DFT results

## first transition state in the aqueous cleavage of the P-F bond of [PH(O)2-F]⁻ by acid hydrolysis with H3O⁺, 3 further explicit waters, etchant at 1 mol/L, associative path; at this point: P-O forms and H transfer
ωB97M-V/SMD//B3LYP-D4 results
P-F Wiberg bond order (bond to the leaving group): 0.47
intrinsic atomic orbital charge on the central P: 1.97 e
intrinsic atomic orbital charge on the leaving F: -0.64 e
P-O Wiberg bond order (forming bond): 0.45